Calculated properties

the reaction SiClN(C(CH3)(NCH3))(CH3)* → SiN(C(CH3)(NCH3))(CH3)* + Cl* on Sc/Si-terminated ScSi(010) (axes c < a < b) was studied in RPBE//rev-vdW-DF2 (remark: no saddle was found on the path), where its energy barrier of the proposed pathway from the adsorbed reactant equals 0.00 eV.
Within DFT (r2SCAN), an O atom (bonded to 1 In, 1 Ga and 2 Zn; 3.32 Å from the defect) at an O vacancy holding one H (charge +1; as H on metal; the missing O was bonded to 2 Ga and 1 Zn; nearest metals Ga at 1.8 Å, Ga at 1.9 Å, Zn at 2.2 Å, Ga at 2.9 Å and Zn at 3.4 Å) in In-Ga-Zn oxide (amorphous, 1:3:2 metal atomic ratio) (remark: such values missed their lab check; a learned potential made the glass) is found to have a C_Q(¹⁷O) of 3.59 MHz and a η_Q of 0.38.
Within r2SCAN+rVV10, the band of the antisymmetric Pt-C stretch of CH3 bonded to Pt (one mode per cell) at the reacting site after the step Pt(MeCp)Me3 → Pt(MeCp)Me2* + Me* on p(2×2)-O on Ru(0001) at a quarter monolayer in hcp hollows (1.0 nm² cell) (remark: such values missed their lab check in r2SCAN+rVV10; the product may have lower forms) is found to have a harmonic frequency of 525 cm⁻¹ and a ν̃_harm with H replaced by ²H of 484 cm⁻¹.
adsorbed MoOF4 on Mo(110) with preadsorbed C2H5 at 3.6 per nm² (1.12 nm² cell) was studied in rev-vdW-DF2 (remark: the layer rearranges into a higher form than its reference, and a lower one may exist; it may split as it lands), where its Bader charge on the adsorbate (net) equals -2.20 e, its change in work function due to adsorption equals 0.68 eV and its upper end of the adsorbate's harmonic vibrational spectrum equals 551 cm⁻¹.
The Mg(Hf)–Ti(Hf) pair in HfO2 (hafnium oxide) [Pca21, #29] (charge -1, spin 1/2, about C1 symmetry, nucleus: Ti with 7 O at 1.78 to 2.52 Å, part of the defect, 3.53 Å from the atom with the most spin) was studied in DD-PBE0 on HSE06 geometries (remark: this charge is never the stable one; the electron may be partly the host's own), where its local spin population from Voronoi analysis equals -0.001 electrons.
Cleavage through a sheet of interstitial B in the (111) plane of Ir [Fm-3m] (3.91 B per nm² or 1 per 4 primitive cells of the plane, neutral cell, cut between atomic planes 2.22 Å apart, with B in the crystal before cleaving) was studied in DFT (r2SCAN), where its Bader charge on B equals 0.38 e and its shortest boron-iridium distance equals 2.058 Å.
Within rev-vdW-DF2, CuI adsorbed on Al-terminated θ-CuAl2(001) precovered with 6.8 CH3 per nm² (1.46 nm² cell) (remark: this method missed its lab check on clean surfaces; the surface itself rearranges; the layer rearranges into a higher form than its reference, and a lower one may exist) is found to have an E_ad (negative = bound) of -2.86 eV and a change in adsorption energy relative to the clean surface (positive = weaker binding) of 0.33 eV.
Mn substituting for Mo at the (211) twin boundary in C11b MoSi2 (substituting for Mo 1.6 Å from the boundary plane, one solute atom per 0.85 nm²) was studied in DFT (r2SCAN) (remark: not checked against measurements), where its ΔE_seg from a substitutional site in bulk MoSi2 (negative = attractive) equals -0.51 eV.
Within DFT (PBEsol), the band of the antisymmetric Al-O stretch of O bonded to three Al and Hf (mixed with the symmetric Hf-O stretch of O bonded to three Al and Hf; Al-O stretch of O bonded to three Al and Hf; the higher in wavenumber of 2 such; one mode per cell) at the reacting site before the step HfCl3* → HfCl2* + Cl* (earlier: HfCl4 dissociates at its bond to Cl) on bare α-Al2O3(0001) (1.4 nm² cell) (remark: other bonds also changed, which the equation doesn't show) is found to have an average bond length for the stretching mode of 1.810 Å.
the homogeneous gas-phase protolytic reaction between MoO2(NH2)Cl and NH3 producing MoO2(NH2)2 and HCl was studied in PW6B95-D3(BJ)//ωB97X-D3(BJ) (remark: the same calculation in ωB97M-V missed its lab check on activation energies; the saddle lies below the separated products), where its enthalpy barrier at 298 K with respect to the free reactants on the singlet potential energy surface equals 58.4 kJ/mol.
Within DFT (PBEsol), random substitution of scandium by niobium in Al3Sc (scandium trialuminide) [Pm-3m, #221] (5.8 per 100 lattice sites, or 23% of the Sc sites) is found to have a N(E_F) of 0.36 states/(eV atom).
Within LAK on r2SCAN geometries, an In atom (neighbours O at 2.12, 2.43 and 2.45 Å; H at 1.76 Å; nearest metal Zn at 3.09 Å; 1.69 Å from the defect) with the most spin in its sphere at an O vacancy with one H 2.7 Å away (charge 0; as H on metal; the missing O was bonded to 2 In and 1 Zn; the metals nearest to the vacant site are In at 1.7 Å, Zn at 2.1 Å, In at 2.2 Å, In at 3.1 Å and Zn at 3.7 Å) in amorphous indium zinc oxide with an atomic In:Zn ratio of 1:1 (remark: a learned potential made the glass; this form is never the stable one in HSE06) is found to have a spin-up minus spin-down s-electron count in the atomic PAW sphere of 0.078 electrons, an atomic p spin population (PAW sphere) of 0.136 electrons and a d-projected spin population within the atomic PAW sphere of 0.000 electrons.
Within optB88-vdW//rev-vdW-DF2, SiHI2 adsorbed on Si-terminated MnP-type RhSi(011) (axes b < a < c) precovered with 12.6 Si per nm² (1.58 nm² cell) (remark: the same calculation in rev-vdW-DF2 missed its lab check on clean surfaces; the search may have missed a lower arrangement of the layer) is found to have a formation energy referenced to gas-phase HI, SiH4 and H2 of -2.55 eV.
Within hybrid DFT (HSE06), C on O's site next to Zn on Ga's site in beta-Ga2O3 [C2/m] (charge 0, spin 1/2, on the Ga site with 4 O at a mean 1.84 Å and the O site with 3 Ga at a mean 1.87 Å, about C1 symmetry, nucleus: Ga with 4 O at 1.92 to 2.18 Å and 1 C at 2.00 Å, 2.0 Å from the atom with the most spin) (remark: the isotropic part lacks core polarization) is found to have an isotropic hyperfine parameter a(⁶⁹Ga) of -74.7 MHz and a ⁶⁹Ga anisotropic hyperfine parameter b (A∥ = a + 2b) of 4.82 MHz.
Within r2SCAN+rVV10, a bilayer of GaSe-type GaInS2 (S-Ga-In-S from the bottom) on GaSe-type GaInS2 (S-In-Ga-S from the bottom) in AbbA AccA stacking (sites lettered from the bottom, anions in capitals) (remark: not checked against measurements) is found to have a ΔE relative to AbbA BaaB stacking of 75.45 meV per unit cell and a distance from the top atomic plane of the lower layer to the bottom atomic plane of the upper layer of 3.835 Å.
Int2 of Si-Ge bond breaking in Si(GeH3)(OH)2-GeH3 by F⁻ in aqueous solution (cluster model of SiGe) (no further explicit waters, etchant at 1 mol/L, associative path; at this point: with the bond broken and a new group on the center) was studied in ωB97M-V/SMD//B3LYP-D4, where its intrinsic atomic orbital (IAO) charge on the Si center equals 1.62 e, its IAO charge on the leaving Ge equals -0.39 e and its Wiberg bond order of the new Si–F bond equals 0.59.
Within PBEsol on r2SCAN geometries, an Zn atom dissolved interstitially in amorphous Pd80Si20 (relaxed from the largest voids, mean over sites) (remark: not checked against measurements; a learned potential made the glass) is found to have a formation energy in the Zn-rich limit (bulk Zn reference) of -0.43 eV and a dissolution energy at the saddle point of the lowest-barrier hop, relative to bulk Zn of 0.35 eV.
Vacancy-mediated migration of Ca in Ta2AlC [P63/mmc, #194] (starting from Ca on Al's site and a vacancy of Al, whose lowest pair has Ca moved to Ta's site) was studied in RPBE on r2SCAN geometries (remark: the same calculation in r2SCAN missed its lab check; an upper bound), where its activation energy of diffusion at a fixed vacancy concentration equals 0.77 eV.
Within DFT (r2SCAN), a Ga atom (bonded to 5 O; 3.92 Å from the defect) at interstitial H (charge +1; as a hydroxyl; nearest metals Ga at 2.3 Å, Ga at 2.6 Å, Ga at 2.8 Å, Ga at 2.8 Å and Ga at 2.8 Å) in amorphous indium gallium oxide with an atomic In:Ga ratio of 1:5 (remark: not checked against measurements; a learned potential made the glass; without the cell's charged background, about 0.2 eV higher per unit of positive charge; with the core hole its sign may differ) is found to have an initial-state contribution to the Ga 1s binding energy shift from the average over Ga atoms in the defect-free film of 0.00 eV and a Ga 1s binding energy shift in the initial-state approximation, relative to the same atom without the defect of 0.09 eV.
Within DFT (r2SCAN), Cu_Ta at the (112) CTB in Ta (tantalum) [Im-3m, #229] (after sliding sideways from the ideal structure) is found to have a Bader charge of Cu at the site nearest the fault plane of -0.76 e, a d_NN(Cu), site closest to fault plane of 2.799 Å, a copper Bader net charge away from the fault (bulk-like site) of -0.78 e, a shortest bond length of Cu in the bulk-like region away from the fault of 2.838 Å and a relaxation volume far from the fault of -5.4 Å3.
Within binary-encounter-Bethe (BEB) theory on G0W0 levels//ωB97X-D3(BJ), gaseous GaHMeCl (name: chlorohydrido(methyl)gallium) (remark: not checked against measurements) is found to have an electron-impact total ionization cross section (TICS) at 12 eV of 0.201 Å², an electron-impact total ionization cross section (TICS) at 15 eV of 1.46 Å², an electron-impact total ionization cross section (TICS) at 20 eV of 3.94 Å², an electron-impact total ionization cross section (TICS) at 30 eV of 7.13 Å², an electron-impact total ionization cross section (TICS) at 50 eV of 9.59 Å² and an electron-impact total ionization cross section (TICS) at 70 eV of 10.0 Å².
Within rev-vdW-DF2, an ordered monolayer of the amine C12H27N (R-NH2 → RNH2*, R = dodecyl) on clean (110) facet of NiAl (4.33 molecules per nm², 1 per cell) (remark: this kind of calculation missed its lab check; such changes were mostly too negative) is found to have a ΔWF upon coating of -2.90 eV.
A surface Al atom (bonded to 3 N, and to I of the adsorbate; level with the adsorbate-free surface's top heavy atom) beside reacted SiH2I2 (split into H2ISi (on Al and N) and I (on Al)) on bare AlN(10-10) (coverage 1.08 per nm²) was studied in r2SCAN+rVV10 (remark: other products may be lower), where its shortest Al–N bond length equals 1.85 Å, its maximum Al–N bond length equals 1.97 Å and its bond length between surface Al and adsorbate I equals 2.60 Å.
The Ga(Si)–Mg(Si) pair in 4H-silicon carbide (4H polytype, charge 0, spin 3/2, on the hexagonal site of Si and the quasi-cubic site of Si, about Cs symmetry, nucleus: C with 3 Si at 1.85 to 1.87 Å and 1 Mg at 2.12 Å, 3.52 Å from the atom with the most spin, mean of 2 alike) was studied in r2SCAN on HSE06 geometries, where its local spin population from Voronoi analysis equals 0.415 electrons.